Formula, Case, Theory, Remark, Ge 3d5/2 binding energy shift relative to Ge bonded to 4 H in gas-phase GeH4 [eV]
"HfO2(001) (monoclinic, fluorinated, bridging F: 7.6 nm⁻²)", "Ge atom (bonded to 4 H) of intact adsorbed GeH4, coverage 0.95 × 10¹⁴ cm⁻²", HSE06 ΔSCF on r²SCAN+rVV10 geometries, "not checked against measurements; one of several forms of this termination; the surface is metastable, as it has a lower form; a 3p hole stands in for the 3d one", -0.20